First-principles data

Formula & Functional & Remark & Trans-sheet penetration energy barrier measured from the as-landed position [eV] \\
\hline
isolated Li atom on free-standing monolayer 1H-MoS2 with one Nb-for-Mo substitution & RPBE on r2SCAN+rVV10 geometries & not checked against measurements & 5.56 \\
one Ag atom on free-standing monolayer h-BN with a single B vacancy, at 4% biaxial tension & rev-vdW-DF2 on r2SCAN+rVV10 geometries & not checked against measurements; leaving the opening costs more & 1.25 \\